Calculated properties

crystal; space group; case; functional; result
YNi4P4; P4/mmm; (001) surface, no spin; DFT-r2SCAN; E_vac − EF 5.2 eV
AcTaO₄; P2/c, monoclinic; -; DFT-r2SCAN; volume 15 Å^3/atom
BaYRu₄As₄; P4/mmm, tetragonal; -; DFT-r2SCAN; "G-modulus 57 GPa; Young's modulus 144 GPa"
CoCu2Be8Al; R3m; -; DFT-r2SCAN; calculated energy gap 0.0 eV
SrAl₄SnO₂(BO₃)₄; P1̄, triclinic; -; DFT-r2SCAN; bulk modulus 43 GPa
CsSr₃Ni₈Ge₂As₆; P4/mmm, tetragonal; -; DFT-r2SCAN; "density 6.25 g/cm³; signed distance to the hull of all other phases (positive above) 34 meV per atom; atomization energy per atom 4.02 eV atom⁻¹; DOS at the Fermi level 0.61 per eV per atom"
Ba₂Nb₄O₆N; I4/mmm, tetragonal; -; DFT-r2SCAN; "density 6.65 g/cm³; signed distance to the hull of all other phases (positive above) 143 meV per atom; atomization energy per atom 6.47 eV atom⁻¹; DOS at the Fermi level 0.35 per eV per atom"
Tb3Ir2Ge3; Cmcm; (001) surface; RPA, on RPBE's structures; CO adsorption energy E_ads calculated within the random-phase approximation (RPA) -1.58 eV
Ga₅Al₃GeO₁₄; P1, triclinic; pair: Al Ga; a learned potential; "lowest energy to swap two atoms with a machine-learned force field (MLFF-optimized cells, not reoptimized by DFT) 0.01 eV; MLIP energy of the most stable alternative ordering relative to the crystal (smallest cells, or any cell if clearly below the crystal, relaxed with the MLIP but not DFT) -1 meV per atom"
MgZn5O6; Cm; -; DFT-HSE06; calculated energy gap 2.8 eV
Bi₂W₃O₁₂; Pca2₁, orthorhombic; -; DFT-r2SCAN; formation enthalpy -2.1 eV atom⁻¹
Co3Rh4Ge; I4/mmm; -; DFT-r2SCAN; net spin moment 1.2 μB per atom